DFT results

According to PBEsol on HSE06 geometries, a C-on-Si antisite neighboring a C self-interstitial in 4H-silicon carbide (4H host, nearly Cs-symmetric S = 1/2 center at the silicon k site, net charge +1) has a net spin on all the C atoms of 0.77 electrons and a net spin on all the Si atoms of 0.23 electrons.
At the PBEsol on HSE06 geometries level, C on O's site next to C on O's site in HfZrO4 (Pc) (polar orthorhombic phase, Hf and Zr in alternate (001) planes, charge -1, spin 1/2, on the O site with 2 Hf and 2 Zr at a mean 2.19 Å and the O site with 2 Hf and 2 Zr at a mean 2.19 Å, about C1 symmetry) (remark: this charge is never the stable one) shows a net spin on all the C atoms of 0.55 electrons, a net spin on all the Hf atoms of 0.25 electrons, a net spin on all the O atoms of 0.16 electrons and a net spin on all the Zr atoms of 0.04 electrons.
At the PBEsol on HSE06 geometries level, Hg on a lattice site in cubic diamond (carbon) (charge state -1, total spin 1/2, approximate point group C3v) (remark: a mean over unlike nuclei or directions) shows a net spin on all the C atoms of 0.84 electrons and a net spin on all the Hg atoms of 0.16 electrons.
According to HSE06, a C dopant on an O site neighboring a S dopant on an O site in monoclinic gallium(III) oxide (net charge +1, electron spin 1/2, host O sites with 3 bonds to Ga averaging 1.91 Å and 3 averaging 1.91 Å, symmetry close to C1) (remark: this charge is never the stable one) has a net spin on all the C atoms of 0.65 electrons, a net spin on all the Ga atoms of 0.09 electrons, a net spin on all the O atoms of 0.14 electrons and a net spin on all the S atoms of 0.11 electrons.
According to r2SCAN on HSE06 geometries, a C dopant on an O site neighboring a Si dopant on a Hf site in hafnia (Pca21, No. 29) (q = +1, S = 1/2, 4-fold coordinated O site with a mean Hf–O distance of 2.18 Å, approximate C1 symmetry) (remark: the electron may be partly the host's own) has a net spin on all the C atoms of 0.72 electrons, a net spin on all the Hf atoms of 0.04 electrons, a net spin on all the O atoms of 0.22 electrons and a net spin on all the Si atoms of 0.02 electrons.
At the r2SCAN on HSE06 geometries level, a C dopant on an O site neighboring a C dopant on an O site in baddeleyite (zirconium dioxide) (net charge +1, electron spin 1/2, host O sites with 3 bonds to Zr averaging 2.09 Å and 3 averaging 2.09 Å, symmetry close to C1) shows a net spin on all the C atoms of 0.47 electrons, a net spin on all the O atoms of 0.18 electrons and a net spin on all the Zr atoms of 0.35 electrons.